{"compound": "non-crystalline GeSe2", "system": "one CO2 molecule, in the limiting constriction of one cell, whose centre lies 2.62 Å from the nearest atom of the undistorted network, shortest contact 2.85 Å for O···Se", "method": "rev-vdW-DF2 on r2SCAN+rVV10 geometries", "remark": "not checked against measurements; a learned potential made the glass; the top is approximate, as no saddle converged", "permeation activation energy EP (maximum along the most favorable pathway through the glass, measured from the free gas) [eV]": 0.16, "percolation barrier for diffusion through the glass, measured from the deepest site [eV]": 0.50}
{"compound": "non-crystalline InGaZnO4", "system": "one Kr atom, in the limiting constriction of one cell, whose centre lies 1.62 Å from the nearest atom of the undistorted network, shortest contact 2.59 Å for Kr···Zn", "method": "PBE0-D3(BJ) on r2SCAN+rVV10 geometries", "remark": "not checked against measurements; a learned potential made the glass; bonds of the glass change; a lower path may be missing", "permeation activation energy EP (maximum along the most favorable pathway through the glass, measured from the free gas) [eV]": 4.42, "percolation barrier for diffusion through the glass, measured from the deepest site [eV]": 2.57}
{"compound": "amorphous SiOₓ with x = 1.75 (modelled as Si40O70)", "system": "one N2 molecule", "method": "PBE0-D3(BJ) on r2SCAN+rVV10 geometries", "remark": "not checked against measurements; the glass is a bond-switching model", "median percolation barrier for permeation through 5 glass cells, each measured from the free gas [eV]": 1.08, "median diffusion barrier over 5 cells (highest point on the lowest-barrier path through the glass, relative to the lowest-energy site) [eV]": 1.40}